First-principles data

formula; symmetry; system; theory; remark; result; experiment
orthorhombic Al4ZrGeS10; Amm2; (100) biaxial strain, ε_∥ = +1%, ε_⊥ = 0; GLLB-SC; -; orientationally averaged effective hole mass (harmonic average) 0.592 m_0; -
tetragonal Rb2TeCl4Br2; I4/mmm; -; OFR2; -; orientationally averaged effective hole mass (harmonic average) 1.276 m_0; -
monoclinic benzene (C6H6); P21/c; +1.5% biaxial strain in the (001) plane; r²SCAN+D3(BJ)-ATM; doubtful; orientationally averaged effective hole mass (harmonic average) 2.602 m_0; -
monoclinic InHOSe; P21/m; -; r²SCAN; doubtful; orientationally averaged effective hole mass (harmonic average) 0.468 m_0; -
Au4Ga4TeSe7; Pm; -; r²SCAN; -; orientationally averaged effective hole mass (harmonic average) 0.452 m_0; -
AsO2; C2/m; -; r²SCAN+D3(BJ); doubtful; orientationally averaged effective hole mass (harmonic average) 0.973 m_0; -
orthorhombic BaSr3O3; Imm2; -; r²SCAN; -; "orientationally averaged effective hole mass (harmonic average) 0.594 m_0; energy relative to the ordered R3m structure -0.999 meV/atom"; -
monoclinic Pb2CuWO6; C2/m; -; r²SCAN; doubtful; orientationally averaged effective hole mass (harmonic average) 0.669 m_0; -
tetragonal AlB4N5; I-4; ε = +3% along [001], all other strain components zero; TPSS; -; "orientationally averaged effective hole mass (harmonic average) 0.595 m_0; energy difference ΔE with respect to the unstrained lattice 10.90 meV/atom; stress along the uniaxial loading direction (positive for tension) 17.52 GPa"; -
rhombohedral Mg2YPO6; R3; -; LDA; -; orientationally averaged effective hole mass (harmonic average) 4.787 m_0; -
cubic K3AsS4; I-43m; lattice parameters set to Rb3AsS4 values; r²SCAN+D3(BJ)-ATM; -; orientationally averaged effective hole mass (harmonic average) 1.699 m_0; -
pseudowollastonite-type SrSiO3; -; -1.5% biaxial strain parallel to (010); PBEsol; doubtful; orientationally averaged effective hole mass (harmonic average) 4.259 m_0; -
rhombohedral Ga3Al2P3As2; R3m; -; PBEsol; -; orientationally averaged effective hole mass (harmonic average) 0.208 m_0; -
KRb3Li4Te4; I4mm; -0.5% biaxial strain in the (001) plane; r²SCAN; doubtful; orientationally averaged effective hole mass (harmonic average) 0.844 m_0; -
orthorhombic CCl2F3I; Cmce; -; rev-vdW-DF2; -; orientationally averaged effective hole mass (harmonic average) 1.416 m_0; -
beta-Li3N; -; +3% [11-20]/[1-100] shear strain; r²SCAN; -; "orientationally averaged effective hole mass (harmonic average) 1.161 m_0; energy difference ΔE with respect to the unstrained lattice 0.704 meV/atom; τ_shear 1.201 GPa"; -
hexagonal CaCdPH; P63mc; -; r²SCAN-L; -; orientationally averaged effective hole mass (harmonic average) 0.629 m_0; -
orthorhombic CsGeI2Br; Pmmm; -; PBEsol+D3(BJ); -; orientationally averaged effective hole mass (harmonic average) 0.260 m_0; -
monoclinic C12H16CdN2S8; C2/m; -0.8% biaxial strain parallel to (010); r²SCAN+D3(BJ); doubtful; orientationally averaged effective hole mass (harmonic average) 2.944 m_0; -
C12H10As2Te2; P1; -; rVV10; doubtful: it relaxed to a cell whose proportions differ from the given one's by over 8%; orientationally averaged effective hole mass (harmonic average) 0.953 m_0; -
orthorhombic CaN6; Fddd; -2.4% biaxial strain parallel to (100); HSE06; doubtful; orientationally averaged effective hole mass (harmonic average) 3.504 m_0; -
hexagonal ScPO4; P6222; -; TASK; doubtful; orientationally averaged effective hole mass (harmonic average) 2.740 m_0; -
monoclinic Sc5GaN6; C2/m; +3% biaxial strain parallel to (001); r²SCAN; -; "orientationally averaged effective hole mass (harmonic average) 0.417 m_0; average in-plane stress (σ_xx + σ_yy)/2 (tensile > 0) 13.44 GPa"; -
Sr2ZrPbO6; Pmma; -; TM; -; "orientationally averaged effective hole mass (harmonic average) 2.827 m_0; energy relative to the ordered C2/m structure 1.982 meV/atom"; -
rhombohedral C4F6; R-3m; pressurized to 6 GPa; LDA; doubtful; orientationally averaged effective hole mass (harmonic average) 5.328 m_0; -
monoclinic Zn2Sb2O7; C2/m; ε = +2.4% along [001], all other strain components zero; HSE06; doubtful; orientationally averaged effective hole mass (harmonic average) 2.977 m_0; -
wolframite-type MgWO4; -; -0.5% biaxial strain parallel to (001); r²SCAN; doubtful; orientationally averaged effective hole mass (harmonic average) 4.086 m_0; -
C5OsSe5; C2/c; -; SCAN+rVV10; -; orientationally averaged effective hole mass (harmonic average) 1.074 m_0; -
orthorhombic Sc2Se2Te; Immm; +0.5% biaxial strain parallel to (001); PBEsol; -; "orientationally averaged effective hole mass (harmonic average) 0.217 m_0; energy difference ΔE with respect to the unstrained lattice 0.491 meV/atom; average in-plane stress (σ_xx + σ_yy)/2 (tensile > 0) 0.605 GPa"; -
C4H8N2O4; C2/m; -; r²SCAN+D3(BJ); doubtful; orientationally averaged effective hole mass (harmonic average) 5.354 m_0; -
Ba4Zn2PNAs2; Pm; -1.5% biaxial strain in the (001) plane; r²SCAN; doubtful; orientationally averaged effective hole mass (harmonic average) 0.333 m_0; -
AlSb; -; -; AM05; -; orientationally averaged effective hole mass (harmonic average) 0.174 m_0; hole mass 0.4 m_e